{"compound": "In4SiGe3P4", "space_group": "Cm, No. 8", "method": "PBEsol", "bulk modulus [GPa]": 67}
{"compound": "Rb2AuI", "space_group": "P4/mmm", "method": "PET-OMat-S (machine-learned potential)", "bulk modulus [GPa]": 11}
{"compound": "Ca2SrBaO2Te2", "space_group": "P3m1, No. 156", "method": "PBEsol", "bulk modulus [GPa]": 42}
{"compound": "WRu3O8", "space_group": "Immm, No. 71", "method": "PBEsol", "bulk modulus [GPa]": 274}
{"compound": "AlZr2Mg", "space_group": "P4/mmm, No. 123", "method": "r2SCAN", "bulk modulus [GPa]": 81}
{"compound": "Os2Mn2YLaP4", "space_group": "C222, No. 21", "method": "MACE-MPA-0 (machine-learned potential)", "bulk modulus [GPa]": 115}
{"compound": "YZrInGa", "space_group": "P4mm", "method": "SevenNet-l3i5 (machine-learned potential)", "bulk modulus [GPa]": 82}
{"compound": "GdPt5Al2", "space_group": "I4/mmm", "method": "HSE06", "bulk modulus [GPa]": 185}
{"compound": "PdAgO2", "space_group": "Pmmm, No. 47", "method": "r2SCAN", "bulk modulus [GPa]": 137}
{"compound": "Al4Ga2PdLa", "space_group": "P4/mmm, No. 123", "method": "PBEsol", "bulk modulus [GPa]": 96}
{"compound": "AlB4As5", "space_group": "R3m, No. 160", "method": "PET-MAD-S 1.6 (machine-learned potential)", "bulk modulus [GPa]": 109}
{"compound": "RhLiSe2", "space_group": "P-3m1, No. 164", "method": "PBEsol", "bulk modulus [GPa]": 61}
{"compound": "TaCrAs2", "space_group": "P-3m1, No. 164", "method": "SevenNet-0 (machine-learned potential)", "remark": "doubtful: it relaxed to a cell whose proportions differ from the given one's by over 8%", "bulk modulus [GPa]": 100}
{"compound": "NbCu2", "space_group": "I4/mmm", "method": "PET-OMat-S (machine-learned potential)", "bulk modulus [GPa]": 150}
{"compound": "CsNaCdTe2", "space_group": "I-4m2", "method": "PET-OMAD-S (machine-learned potential)", "bulk modulus [GPa]": 17}
{"compound": "AlPd2Y", "space_group": "R-3m, No. 166", "method": "PET-MAD-S 1.6 (machine-learned potential)", "bulk modulus [GPa]": 97}
{"compound": "ordered GeS1.5Te0.5", "space_group": "P3m1, No. 156", "method": "rVV10", "bulk modulus [GPa]": 39}
{"compound": "BeKSb", "space_group": "P-6m2, No. 187", "method": "PET-MAD-S 1.6+D3(BJ) (machine-learned potential)", "bulk modulus [GPa]": 34}
{"compound": "CdSr4O5", "space_group": "I4/mmm, No. 139", "method": "PBEsol", "bulk modulus [GPa]": 97}
{"compound": "Os2YSi2", "space_group": "I4/mmm, No. 139", "method": "PBEsol", "bulk modulus [GPa]": 184}
{"compound": "ordered Ga0.5In0.5S", "space_group": "R-3m, No. 166", "method": "optB88-vdW", "bulk modulus [GPa]": 54}
{"compound": "Ga3NiLa2", "space_group": "Pmm2, No. 25", "method": "PET-OMat-S (machine-learned potential)", "bulk modulus [GPa]": 64}
{"compound": "Zn2CdSSe2", "space_group": "I-4m2, No. 119", "method": "PBEsol", "bulk modulus [GPa]": 65}
{"compound": "Lu2Sr3O5Te", "space_group": "P4/mmm, No. 123", "method": "PBEsol", "bulk modulus [GPa]": 83}
{"compound": "chalcopyrite CuGaSe2", "space_group": "I-42d", "system": "at 0.5 GPa", "method": "PET-OMAD-S (machine-learned potential)", "bulk modulus [GPa]": 69, "experiment": "CuGaSe2 (chalcopyrite, I-42d) at ambient pressure: bulk modulus = 71 GPa"}
{"compound": "GaAlPt4Sc6", "space_group": "C2/m, No. 12", "method": "MACE-MPA-0 (machine-learned potential)", "bulk modulus [GPa]": 110}
{"compound": "BiAlPAs", "space_group": "Cc", "method": "PBEsol", "bulk modulus [GPa]": 45}
{"compound": "GaWHf", "space_group": "Imma, No. 74", "method": "PBEsol", "bulk modulus [GPa]": 184}
{"compound": "MgCd4S5", "space_group": "I-4m2", "method": "PBEsol", "bulk modulus [GPa]": 60}
{"compound": "Cs6B2AsP3", "space_group": "P1, No. 1", "method": "MACE-MPA-0 (machine-learned potential)", "bulk modulus [GPa]": 12}
{"compound": "chalcopyrite TlAgSe2", "space_group": "I-42d, No. 122", "method": "PBEsol", "bulk modulus [GPa]": 50}
{"compound": "GaBP2", "space_group": "P3m1", "method": "PET-OMAD-S+D3(BJ) (machine-learned potential)", "bulk modulus [GPa]": 114}